Simulation summary

| formula | case | functional | remark | quadrupole coupling C_Q of ¹⁷O [MHz] | field-gradient asymmetry η |
|---|---|---|---|---|---|
| amorphous indium gallium zinc oxide with an atomic ratio of In:Ga:Zn = 1:3:2 | O atom (bonded to 1 In, 1 Ga and 1 Zn; 3.14 Å from the defect) at an O vacancy holding one H (charge +1; as H on metal; the missing O was bonded to 1 In and 2 Ga; nearest metals Ga at 1.9 Å, Ga at 1.9 Å, In at 2.7 Å, Zn at 3.4 Å and In at 3.5 Å) | r²SCAN | such values missed their lab check; a learned potential made the glass | 5.62 | 0.19 |
| amorphous In-Ga-Zn oxide (In:Ga:Zn = 5:1:6) | O atom (bonded to 1 In, 1 Ga and 1 Zn; 1.63 Å from the defect) at interstitial H (charge +1; as a hydroxyl; nearest metals Zn at 2.4 Å, Zn at 2.5 Å, In at 2.5 Å, Zn at 2.5 Å and Ga at 2.6 Å) | r²SCAN | such values missed their lab check; a learned potential made the glass | 3.67 | 0.54 |